Computed values

r²SCAN+rVV10 and r²SCAN gives chalcopyrite InAlAs2 (I-42d) (remark: signs depend on the cell's orientation) a piezoelectric stress coefficient (e14) of -0.02 C/m² and a piezoelectric stress coefficient (e36) of -0.04 C/m².
r²SCAN predicts that calcium copper oxychloride (Ca$_{2}$CuO$_{2}$Cl$_{2}$) (I4/mmm) (at 300 K) has a frequency below which heat is carried (50%) of 82 cm-1 and a frequency below which heat is carried (90%) of 318 cm-1.
r²SCAN gives Ti$_{3}$GeN$_{2}$ (P6$_{3}$/mmc) a resistivity at 300 K (a) of 41 μΩ cm and a resistivity at 300 K (c) of 48 μΩ cm.
HSE06 + SOC predicts that TlPt$_{2}$S$_{3}$ (P$\bar{3}$m1) has a undoped Seebeck coefficient (a, 900 K) of -297 μV/K and a undoped Seebeck coefficient (c, 900 K) of -150 μV/K.